Computed values

## CrHg3S2F6 [P-3m1, trigonal]
r²SCAN+rVV10 results
E_f: -1.7 eV atom⁻¹

## MnSr2OF5 [C2/m, monoclinic]
r²SCAN+U results
E_f: -3.5 eV atom⁻¹